First-principles data

crystal  symmetry  system  functional  remark  result
a free-standing (100) film of 6 cation layers cut from β (C2/m) Ga2O3  -  indexed on a 12.2 × 3.0 × 5.8 Å cell, 2×1 cell, bare, doped with 2 N for O and 1 O vacancy per 35 Å² cell, dopants in the second cation layer  one-shot HSE06 on r2SCAN+rVV10 orbitals and geometries  the same calculation in r2SCAN+rVV10 missed its lab check  segregation energy relative to dopants at the film center (negative when segregation is favored) 0.337 eV per N
Al3Nb  I4/mmm, tetragonal  D022 structure, shear on the (110) plane in the [1-11] direction, remaining stresses relaxed to zero  r2SCAN  -  interatomic distance of the most elongated Nb-Al neighbor pair at 17.5% applied shear strain 3.166 Å; interatomic distance of the most elongated Nb-Al neighbor pair at 21% applied shear strain 3.243 Å; interatomic distance of the most elongated Nb-Al neighbor pair at 23.3% applied shear strain 3.294 Å; interatomic distance of the most elongated Nb-Al neighbor pair at 24.5% applied shear strain 3.323 Å; interatomic distance of the most elongated Nb-Al neighbor pair at 26.2% applied shear strain 3.363 Å; interatomic distance of the most elongated Nb-Al neighbor pair at 28% applied shear strain 3.406 Å
reactant complex of the gas-phase reaction MoCp2 + SiF(OH)(OSiH3)2 → MoH(OSiF(OSiH3)2)Cp2  -  triplet; second reactant: a molecular model of a silanol beside a fluoride; surface modeled: silica  r2SCAN-D4//ωB97X-D3(BJ)  not checked against measurements  enthalpy change from the free reactants at 298 K -40.3 kJ mol⁻¹
bare ZrN(100)  -  ordered monolayer of the carboxylic acid C7H6O2 (R-COOH → RCOO* + ½ H2, R = phenyl), 3.82 molecules per nm², 2 per cell  rev-vdW-DF2  this kind of calculation missed its lab check; such changes were mostly too negative  WF shift vs. uncoated substrate -0.07 eV
(101) surface of α-cristobalite SiO2 with 4.9 Q³ silanols/nm²  -  band of the antisymmetric C-H stretch of CH3 bonded to Si (6 modes per cell) at the reacting site before the step O-SiMe3* + ZnEt2 → O-ZnEt* + SiMe3Et (earlier: SiMe3(NMe2) binds at O-H and loses NMe2 as HNMe2), 1.6 nm² surface cell  r2SCAN+rVV10  not checked against measurements  IIR per cell (E ⊥ surface) 16 km/mol
interstitially incorporated Co in amorphous AlN  -  q = +2, EF = Eg/2 above the VBM, average of the lowest-energy sites of all cells  r2SCAN  not checked against measurements; a learned potential made the glass  E_sol (ref. bulk Co) 2.46 eV; solution energy relative to a free Co atom -2.16 eV
wurtzite AlN  P63mc, hexagonal  Hf–O complex (Hf_Al–O_N), charge +1, spin 1/2, about C1 symmetry, nucleus: N with 4 Al at 1.88 to 1.90 Å, 3.61 Å from the atom with the most spin  HSE06  -  ¹⁴N isotropic hyperfine coupling constant 25.2 MHz; dipolar hyperfine coupling T of ¹⁴N (A∥ = A_iso + 2T) 2.06 MHz; site spin magnetisation (Voronoi-cell integration) 0.057 electrons; atomic s spin population ρs (PAW sphere) 0.008 electrons; local p-channel spin population (PAW-sphere projection) 0.025 electrons
N_O near the SiO2/Si3N4 interface  -  within a-SiO2, 1.4 Å beyond interface 2, first shell of 2 Si  HSE06  one site in one model; this method missed its lab check  ε(0/-1) − E_VBM, a-SiO2 3.57 eV; (0/-1) charge transition level below the CBM of amorphous SiO2 3.90 eV
carbon dangling bond (three silicon neighbors) with added hydrogen near the interface between SiO2 and the polar faces of 4H-SiC (model 3)  -  depth 0.9 Å in the 4H-SiC, SiO2 on C-face (000-1), interface 2  HISS  one site in one model; a lower structure may be missing; the same calculation in HSE06 missed its lab check  hydrogen binding energy (positive when bound, relative to the free atom) for a charge-conserving reaction at q = 0 4.49 eV; H binding energy Eb (vs. free atom, positive = bound, EF at the 4H-SiC VBM) 4.49 eV; binding energy with respect to free atomic hydrogen for a mid-gap Fermi level in 4H-SiC (positive means favourable) 4.49 eV; binding energy relative to an isolated H atom with the Fermi level at the conduction band minimum of 4H-SiC (positive = bound) 3.04 eV
pristine NiSi(010) in the Pnma setting with b as the smallest lattice parameter  -  Cl atom (in Cl4W; bonded to W) of reacted WCl5 (split into Cl4W (on Ni and Si) and Cl (on Si)), adsorbed at a surface density of 0.89 × 10¹⁴ per cm²  r2SCAN on r2SCAN+rVV10 geometries  the thin slab distorts; the surface is metastable, as it has a lower form; other products may be lower; a charge-transfer final state, so the main line may lie higher  Bader charge of Cl with the core hole (hole charge included) 0.03 e; change in adsorbate Bader electron population from the ground state to the core-hole state (overestimates electron transfer) 0.86
Si0.5Ge0.5(100)-(2×1):H (one H per dimer atom)  -  etch step (*Ge)2(*SiH)Ge• + HF(g) → (*Ge)2(*SiH)GeF + H(g) (the dangling bond taking F from HF), cell area 1.22 nm²  r2SCAN+rVV10  one random arrangement of the alloy  outward surface dipole change per cell from before to after the step, with any gas-phase product removed -0.21 e Å
an O vacancy near the interface of amorphous ZrO2 on amorphous Al2O3  -  0.1 Å into the amorphous Al2O3 from interface 1, at a site bonded to 2 Al + 1 Zr  HSE06  one site in one model; one charge is only metastable; the glass itself may hold the carrier; this method missed its lab check  charge transition level above the a-ZrO2 VBM for -2 → -1, at the fixed geometry of the initial charge state 4.38 eV; reorganization energy in the final charge state, q = -2 → -1 0.82 eV; mass-weighted distortion ΔQ (-1/-2) 2.7 amu^½ Å
clean (0001) surface of β-Si3N4  -  intact adsorbed SF6, adsorbed at a surface density of 0.67 × 10¹⁴ per cm²  r2SCAN on r2SCAN+rVV10 geometries  the surface is metastable, as it has a lower form; at best metastable, as a reacted form is lower  ΔE_vac relative to the adsorbate-free surface -0.73 eV
the aqueous cleavage of the Si-N bond of Si(NH2)3-NH2 (a cluster model of silicon nitride) by water  -  1 further explicit water, in pure water, associative path  PBE0-D3(BJ)/SMD//B3LYP-D4  this method missed its lab check  ΔG of the reactant complex vs. separated reactants (25 °C) 5.7 kJ mol⁻¹; Gibbs free energy of the first transition state (Si-O bond formation and 2 H transfers) relative to the separated reactants at 25 °C 83.7 kJ mol⁻¹; Gibbs energy of the addition intermediate at 25 °C measured from the isolated reactants 0.1 kJ mol⁻¹; G_rel of the product complex (25 °C, reference: infinitely separated reactants) -44.3 kJ mol⁻¹
diamond cubic Si  -  Bi–Te complex (Bi_Si–Te_Si), charge 0, spin 1/2, about C3v symmetry, nucleus: Bi with 3 Si at 2.62 to 2.63 Å and 1 Te at 3.21 Å, part of the defect, 3.99 Å from the atom with the most spin  DD-PBE0 on HSE06 geometries  probably depends on the cell's size; rough, as it's sensitive to the k-mesh; the isotropic part lacks core polarization  ²⁰⁹Bi isotropic hyperfine coupling constant A_iso -48.0 MHz; anisotropic ²⁰⁹Bi hyperfine constant b (A∥ = a + 2b) 3.21 MHz
Ir  Fm-3m, cubic  interstitial N paired with Cu substituting for Ir, 108 atoms in the defect-free supercell  PBEsol on rescaled r2SCAN geometries  not checked against measurements; only an order of magnitude, with no vibrational entropy  equilibrium log₁₀[c_pair/(c1 c2)] in dilute solution at 100 °C (c1 and c2 for unpaired atoms, all concentrations per host atom) 4.4; equilibrium log₁₀[c_pair/(c1 c2)] in dilute solution at 400 °C (c1 and c2 for unpaired atoms, all concentrations per host atom) 2.8
amorphous In-Ga-O with In:Ga = 3:1  -  O atom (bonded to 3 In and 1 Ga at 2.00 to 2.26 Å), defect-free, melt-quenched sample 5  LAK on r2SCAN geometries  such values missed their lab check; a learned potential made the glass  ¹⁷O C_Q -1.02 MHz
gaseous iodomethane (CH3I)  -  C atom (bonded to 3 H and I), isolated molecule  all-electron r2SCAN ΔSCF on r2SCAN+rVV10 geometries  -  C 1s CLS relative to C coordinated to 4 H in an isolated CH4 molecule 0.82 eV
gas-phase dissociation Y(OEt)3⁺ → Y(OEt)2⁺ + OEt  -  -  ωB97M-V//ωB97X-D3(BJ)  not checked against measurements; a structure keeps a stray imaginary mode  dissociation energy at 0 K 1.56 eV
Hf  P63/mmc, hexagonal  interstitial Cl diffusion, slowest axis ∥ [001]  r2SCAN + harmonic transition-state theory  not checked against measurements  log10 diffusivity (m²/s, T = 100 °C) -35.7; log10 diffusivity (m²/s, T = 400 °C) -22.5; log10 diffusivity (m²/s, T = 800 °C) -16.3; apparent activation energy of the diffusion coefficient at 400 °C 2.20 eV; log10 of the diffusion pre-exponential factor D0 (m²/s) at 400 °C -6.0
cubic diamond (C)  -  Al–C complex (Al_C–C_i), charge -2, Cs symmetry, local vibrational mode: the highest of 5 found about its light atoms, mainly a stretch of C-C  r2SCAN  the defect has a further local mode, which wasn't calculated  mode kinetic energy fraction on the defect C 0.52; E_kin(atom)/E_kin(mode) for one C at 1.32 Å from the defect C 0.44; E_kin(atom)/E_kin(mode) for one C at 1.38 Å from the defect C 0.03; angle between ⟨100⟩ and the displacement of the defect C atom 22 degrees
gaseous GaMeI2  -  name: diiodo(methyl)gallium  binary-encounter-Bethe (BEB) theory on G0W0 levels//ωB97X-D3(BJ)  this method missed its lab check  total electron-impact ionization cross section at the peak 17.1 Å²
BN (100) surface  F-43m, cubic  slab thickness 18.0 Å, surface cell 1×1, ions relaxed, plane spacing d = 0.90 Å at the cut, as-cut terminations B and N, B side, B atom at depth 1.77 Å (outermost atom at 0)  r2SCAN  may depend on the slab's thickness  atomic displacement along the outward surface normal from the bulk-truncated position -0.01 Å; in-plane displacement from the bulk position 0.00 Å; Bader charge 2.24 e; closest B-N contact 1.557 Å; on-site magnetic moment m 0.03 μB
TaSi2  P6222, hexagonal  freestanding (10-10) thin film (t = 1.2 nm), 17 atomic planes, both surfaces truncated at the Si plane 0.66 Å above the next Si plane, current in the [1-210] direction at 300 K, site-projected within atomic spheres  r2SCAN  -  relative contribution of atomic layer 7 from the top (silicon) to the ballistic conductance 1.6 %; relative contribution of atomic layer 8 from the top (silicon) to the ballistic conductance 1.2 %; relative contribution of atomic layer 9 from the top (tantalum) to the ballistic conductance 14.2 %; relative contribution of atomic layer 10 from the top (silicon) to the ballistic conductance 1.0 %; relative contribution of atomic layer 11 from the top (silicon) to the ballistic conductance 1.8 %; relative contribution of atomic layer 12 from the top (tantalum) to the ballistic conductance 10.1 %
monoclinic ZrO2  -  Nb–Sc complex (Nb_Zr–Sc_Zr), q = 0  r2SCAN  -  Bader charge of one O atom 4.0 Å from the defect center -1.36 e; Bader charge of one O atom 4.1 Å from the defect center -1.34 e
protonolysis reaction SiHClI2(g) + HCl(g) → SiCl2I2(g) + H2(g)  -  -  transition-state theory with Eckart tunneling on PW6B95-D3(BJ)//ωB97X-D3(BJ)  the same calculation in ωB97M-V missed its lab check on rates  log₁₀ of the second-order rate constant (cm³ molecule⁻¹ s⁻¹) in the infinite-pressure limit at 100 °C -36.5; log₁₀ of the second-order rate constant (cm³ molecule⁻¹ s⁻¹) in the infinite-pressure limit at 200 °C -31.7; log₁₀ of the second-order rate constant (cm³ molecule⁻¹ s⁻¹) in the infinite-pressure limit at 300 °C -28.5; log₁₀ of the second-order rate constant (cm³ molecule⁻¹ s⁻¹) in the infinite-pressure limit at 400 °C -26.2
bare Ge(001) slab with the (2×1) reconstruction  -  band of the Si-H stretch of SiH bonded to two Cl and Ge (one mode per cell) at the reacting site after the step SiH2Cl2(g) → SiHCl2* + H* (at the two atoms of one dimer (bare Ge and bare Ge)), 2.6 nm² surface cell  rev-vdW-DF2  not checked against measurements; the product may have lower forms  IIR per cell (E ⊥ surface) 0.7 km/mol
Al3Pt2  P-3m1, trigonal  free-standing wire, 0.81 nm across and running along [0001],, 17 atoms per unit cell, composition Al10Pt7  RPBE on rescaled r2SCAN geometries  not checked against measurements  E − E_bulk per atom (0 K, μ of excess atoms set to that of metallic Pt) 0.666 eV/atom; surface energy per nominal area at 0 K (excess atoms referenced to Pt metal) 1.33 J m-2
bare monoclinic WO3(001)  -  ordered monolayer of the phosphonic acid C6H6F9O3P (R-PO(OH)2 → RPO3H* + H*, R = 1H,1H,2H,2H-perfluorohexyl, H* on a surface anion), 1.84 molecules per nm², 1 per cell  rev-vdW-DF2  not checked against measurements; protons moved, so the layer isn't quite the equation's product  SAM formation energy per molecule vs the unfunctionalized surface and gas-phase precursor (negative if exothermic) -2.47 eV; energy change per unit area on reaction of the gas with the uncoated surface (negative if energy is released) -4.6 eV/nm²
TiN(100) (clean surface)  -  F atom (bonded to Ta, and to Ti of the surface; one of 4 alike) of intact adsorbed TaF5, adsorbed at a surface density of 0.86 × 10¹⁴ per cm²  r2SCAN on r2SCAN+rVV10 geometries  -  initial-state Bader charge of F (no core hole) -0.72 e; Bader charge of F with the core hole (hole charge included) -0.03 e; change in adsorbate Bader electron population from the ground state to the core-hole state (overestimates electron transfer) 0.62
lone tantalum atom on a free-standing one-layer 1H-MoSe2 membrane with a small pore of two neighbouring missing Se columns  -  -  r2SCAN+rVV10  this method missed its lab check  penetration transition-state energy vs. free atom -6.81 eV; transition-state energy for passing through the sheet, relative to bulk Ta 1.50 eV; energy change from an adatom on the pristine sheet to the transition state for crossing the sheet -4.30 eV
Ru  Fm-3m, cubic  under uniaxial compression along [100], all other stress components relaxed  r2SCAN  run without spin, though a magnetic state lies lower at the highest stress  d(Ru–Ru) of the most stretched bond at a compressive strain of 0% 2.676 Å; d(Ru–Ru) of the most stretched bond at a compressive strain of 0.8% 2.683 Å; d(Ru–Ru) of the most stretched bond at a compressive strain of 2% 2.695 Å; d(Ru–Ru) of the most stretched bond at a compressive strain of 4% 2.714 Å; d(Ru–Ru) of the most stretched bond at a compressive strain of 6% 2.733 Å; d(Ru–Ru) of the most stretched bond at a compressive strain of 8% 2.755 Å